First-principles data

- monoclinic HfO2(-111) with hydroxyl coverages of 2.3 OH/nm² (terminal) and 2.3 OH/nm² (bridging), reaction O-H* + O-Hf(OMe)3* → (O)2Hf(OMe)2* + MeOH (later ligand exchange; following O-H* + Hf(OMe)4 → O-Hf(OMe)3* + MeOH; the grafted Hf is bonded to two O of the surface), 1.31 nm² cell: HSE06-D3(BJ)//r²SCAN+rVV10 (remark: not checked against measurements) ΔE to the non-interacting products (reaction energy) 3.51 eV, ΔEr at the best site identified, products at infinite separation 2.25 eV, E_rxn, adsorbed final state, no desorption 1.91 eV, energy cost of desorbing the gaseous product from the surface 1.59 eV
- SbH3 adsorbate on a hydroxylated α-Al2O3(0001) surface with a bridging OH coverage of 15.3 per nm², coverage 0.73 per nm², intact: r²SCAN+rVV10 surface deformation energy 0.01 eV, E(adsorbate in adsorbed geometry) − E(relaxed free adsorbate) 0.00 eV, interaction energy of the deformed adsorbate and surface -0.42 eV, nonlocal vdW term of the adsorption energy -0.19 eV, zero-point vibrational energy difference upon adsorption 0.04 eV, highest-frequency harmonic mode of the adsorbate 1951 cm^-1
- amorphous SiO2 film surface with an areal OH density of 4.1/nm², tricarbonyl(trimethylenemethane)ruthenium adsorbed, 1.45 nm² cell: transition-state theory on optB88-vdW//r²SCAN+rVV10 (remark: not checked against measurements; one patch of a glass that a learned potential made; the reference surface relaxed to a lower form; the slab has a lower form) Arrhenius activation energy for molecular desorption (250 °C) 0.95 eV, log10 of the molecular desorption rate constant in s⁻¹ at 150 °C 6.3, log10 of the molecular desorption rate constant in s⁻¹ at 250 °C 8.5, log10 of the molecular desorption rate constant in s⁻¹ at 350 °C 9.9, log10 of the molecular desorption rate constant in s⁻¹ at 450 °C 11.0
- amorphous form of InGaZnO4, O atom (bonded to 1 In and 2 Ga; 3.76 Å from the defect) at an O vacancy holding one H (charge -1; as H on metal; the missing O was bonded to 3 In and 1 Zn; nearest metals Zn at 1.6 Å, In at 1.9 Å, In at 2.4 Å, In at 2.4 Å and Ga at 3.5 Å): HSE06 on r²SCAN geometries (remark: such values missed their lab check; a learned potential made the glass; metals trap two of the electrons, and in HSE06 such forms are almost never as stable as charge +1) ¹⁷O quadrupole coupling C_Q (eQV_zz/h) 4.03 MHz
- Mo(110) (clean surface), pyridine adsorbed, 1.12 nm² cell: r²SCAN+rVV10 supercell dipole moment change due to adsorption, positive when the positive end points to the vacuum 0.34 e Å, adsorbate-induced work function shift -0.59 eV, vibrational zero-point term in the adsorption energy -0.09 eV, entropy change on adsorption (harmonic approximation, 250 °C, 1 bar) -193 J/(mol K)
- Si(100)-(2×1) surface with every surface dimer terminated by one Br per atom, etch step Br2(g) → Br (held as an anion, near the surface but with no covalent bond to it) + Br (on its neighbour Si and the site's own Si), with the surface's Si-Si (the named bond) parted (the first reaction of Br2 near the Si-Si back bond of (*Si)2SiBr2; once the site has reacted with 1 Br2), 1.18 nm² cell: transition-state theory on rev-vdW-DF2//r²SCAN+rVV10 (remark: r2SCAN+rVV10 missed its lab check on barriers; another bond may react more easily; includes the strain of a crowded layer; one ligand starts as a bridge to another atom) log10 of the pseudo-first-order rate constant in s⁻¹ per free site, from the gas at 1 Torr and 25 °C -19.8, log10 of the pseudo-first-order rate constant in s⁻¹ per free site, from the gas at 1 Torr and 250 °C -10.5, log10 of the pseudo-first-order rate constant in s⁻¹ per free site, from the gas at 1 Torr and 600 °C -5.3, log10 of the kinetic constant in s⁻¹ for the adsorbed molecule passing over the barrier at 25 °C -14.3, log10 of the kinetic constant in s⁻¹ for the adsorbed molecule passing over the barrier at 250 °C -3.0, log10 of the kinetic constant in s⁻¹ for the adsorbed molecule passing over the barrier at 600 °C 3.0
- cubic Ir (Fm-3m), freestanding 0.77 nm thick membrane with (100) surface orientation, made, 4 atomic layers, 300 K, current along [001]: PBEsol on rescaled r²SCAN geometries (remark: not checked against measurements) ballistic conductance per width G/W at -0.2 eV relative to the Fermi level 20.2 G₀/nm, ballistic conductance per width G/W at -0.1 eV relative to the Fermi level 22.4 G₀/nm, ballistic conductance per width G/W at +0.1 eV relative to the Fermi level 21.0 G₀/nm, ballistic conductance per width G/W at +0.2 eV relative to the Fermi level 18.6 G₀/nm
- amorphous Si3N4 with 4.3 NH2 and 4.3 NH per nm², reaction Ru(chd)(CO)3 → RuC9H8O3(NH2)* (in which the surface's Si-N bond parts, with what it took from the surface in brackets; Ru(chd)(CO)3 = tricarbonyl(1,3-cyclohexadiene)ruthenium) at a full inhibitor layer of butanal (bound by butanal → C4H8O*; 0.9 per nm²), 1.16 nm² cell: r²SCAN+rVV10 (remark: one patch of a glass that a learned potential made; the slab has a lower form) reacting O-Si distance at the transition state 1.75 Å, reacting C-N distance at the transition state 1.31 Å, reacting Si-N distance at the transition state 2.30 Å
- hexagonal Ru (P63/mmc), N interstitial migration: r²SCAN+rVV10 on rescaled r²SCAN geometries (remark: the same calculation in r2SCAN missed its lab check on diffusivities) Em along [001] (no ZPE) 1.04 eV, ZPE-corrected migration barrier in the [001] direction (ZPE from r2SCAN) 1.04 eV
- O segregated to the coincidence interface between Mo(110) and Ru(0001), one solute atom per 1.05 nm², matched at 15:16 surface cells, rotated by 24.7°, Ru strained by 3% and 0.9%: PBEsol (remark: not checked against measurements; an idealized interface, with no sites tried inside the Ru) segregation energy at the most stable site, relative to an interstitial site in bulk Mo (negative = favorable segregation) -1.07 eV
- an isolated pair of neutral Ca and Ge atoms, lowest electronic state found, relative to the separate atoms: scalar-relativistic CCSD(T) (remark: not checked against measurements) energy relative to the separated atoms at R = 1.8 Å 5.129 eV, energy relative to the separated atoms at R = 2 Å 2.616 eV, energy relative to the separated atoms at R = 2.2 Å 0.631 eV, energy relative to the separated atoms at R = 2.4 Å -0.516 eV
- 2H-WS2 (P63/mmc) with N on 1.56% of the S sites (5.7×10²⁰ cm⁻³), bulk layered crystal, periodic array of neutral dopants, at the undoped r2SCAN+rVV10 lattice, no spin-orbit coupling: LAK on r²SCAN+rVV10 geometries (remark: not checked against measurements) free-hole count per dopant 1